DFT results

Formula, Symmetry, System, Method, Remark, Formation energy [eV]
GaMg3Sn4, Pmmm, "H(i)^×, 32-atom cell, from the pure elements", DFT (PBEsol), -, 0.57
MgO8Ta2Zr, P2, "Mg(Ta)^× (site 2 of 2), 24-atom cell, from the pure elements", MACE-MPA-0 (machine-learned potential), -, 8.79
Au3HfNaTe4, P-43m, "Hf(Na)^×, 36-atom cell, from the pure elements", DFT (PBEsol), -, 3.52
C2CsRb, Pnma, "Cs(Rb)^×, 32-atom cell, from the pure elements", DFT (r2SCAN), -, 0.10
Cu2In2PdPtZr2, P-4m2, "Zr(Pd)^×, 32-atom cell, from the pure elements", PET-OMat-S (machine-learned potential), -, 2.85
Li6CuB4O10, P1, "neutral Cu-on-B antisite (site 2 of 4), 42-atom cell, from the pure elements", DFT (PBEsol), doubtful, 6.29
Pd2Ni12Ge7, P-6, "neutral Pd vacancy (site 1 of 2), 42-atom cell, from the pure elements", optB88-vdW, doubtful: it includes the strain energy of another functional's geometry, 0.69
Bi6CaSr, P4/mmm, "V(Ca)^×, 32-atom cell, from the pure elements", MS1, doubtful: it includes the strain energy of another functional's geometry, 2.03
CrSe4TiV, P1, "v(Se)^× (next to 1 Cr, 2 Ti and 1 V), 35-atom cell, from the pure elements", DFT (PBEsol), doubtful: it relaxed to a cell whose proportions differ from the given one's by over 8%, 3.41
InGaAl5P7, R3m, "neutral Al-on-P antisite (site 5 of 7), 42-atom cell, from the pure elements", DFT (LDA), doubtful: it includes the strain energy of another functional's geometry, 3.85
Ba3CaSr2, Cmmm, "O(i)^×, 24-atom cell, from the pure elements", DFT (r2SCAN), -, -5.43
Al3Ca2Pt, R-3m, "Ca(Al)^×, 24-atom cell, from the pure elements", r²SCAN+SOC, -, 1.97
AgCa2Ga6Sn, P-4m2, "V(Ca)^×, 30-atom cell, from the pure elements", DFT (r2SCAN), -, 2.41
CdIn4MgO8, R3m, "Mg(i)^×, 28-atom cell, from the pure elements", vdW-DF2, doubtful: it includes the strain energy of another functional's geometry, 0.63
Cu9In2Mg, C2/m, "B(i)^×, 36-atom cell, from the pure elements", PET-OMat-S (machine-learned potential), -, 1.38
Ba3NaO6Sb, R-3c, "V(O)^×, 44-atom cell, from the pure elements", DFT (r2SCAN), -, 4.54
BiZr, P213, "V(Bi)^×, 32-atom cell, Zr-rich", r²SCAN+D3(BJ)-ATM+SOC, doubtful: it includes the strain energy of another functional's geometry, 1.92
half-Heusler AsHfRh, -, "V(Rh)^×, 24-atom cell, from the pure elements", hybrid DFT (HSE06), doubtful: it includes the strain energy of another functional's geometry, 3.42
AuBa2Ga3Ge4, P-4m2, "V(Ga)^× (5-fold site), 40-atom cell, from the pure elements", PET-OMat-S (machine-learned potential), -, 0.88
Hf6ZrCN6, R3m, "neutral Hf vacancy (site 3 of 6), 42-atom cell, from the pure elements", hybrid DFT (HSE06), doubtful: it includes the strain energy of another functional's geometry, 2.14
La3Pt2RhSn3, P31m, "Pt(i)^×, 27-atom cell, from the pure elements", DFT (PBEsol), -, 1.85
NaO, P63/mmc, "neutral Na vacancy (site 2 of 2), 32-atom cell, O-rich", r²SCAN+D3(BJ), -, 0.55
Al4CoCu2, R-3m, "V(Cu)^×, 28-atom cell, from the pure elements", DFT (PBEsol), -, 0.95
Nb6FeRh, Pm-3, "neutral Fe-on-Rh antisite, 32-atom cell, from the pure elements", PET-OMat-S (machine-learned potential), -, 1.23
Pt2Se5Ta2Te3, P3m1, "Se(Te)^× (site 2 of 3), 36-atom cell, from the pure elements", HSE06+D3(BJ), doubtful: it includes the strain energy of another functional's geometry, -0.48
BaUSi2O8, Cmcm, "neutral O vacancy (site 2 of 5), 24-atom cell, from the pure elements", hybrid DFT (HSE06), doubtful: it includes the strain energy of another functional's geometry, 3.98
Ge4Si7Sn3, Cm, "V(Si)^× (site 3 of 7), 42-atom cell, from the pure elements", hybrid DFT (HSE06), doubtful: it includes the strain energy of another functional's geometry, 2.07
CdMgO3Zn, P2/m, "V(Zn)^× (site 1 of 2), 24-atom cell, from the pure elements", DFT (PBEsol), -, 3.68
Ge4Si11C, Cm, "neutral H interstitial, 32-atom cell, from the pure elements", r²SCAN+SOC, doubtful: it includes the strain energy of another functional's geometry, -0.36
CaF12Sb2, -, "V(F)^× (site 5 of 6) in a sheet, 30-atom cell, from the pure elements", DFT (LDA), doubtful: it includes the strain energy of another functional's geometry, 3.81
Al6GaN8Y, P-42m, "V(Al)^× (site 2 of 3), 32-atom cell, from the pure elements", hybrid DFT (HSE06), doubtful: it includes the strain energy of another functional's geometry, 8.62
Mo4S7Te, Cm, "Te(i)^×, 24-atom cell, from the pure elements", DFT (LDA), doubtful: it includes the strain energy of another functional's geometry, 2.20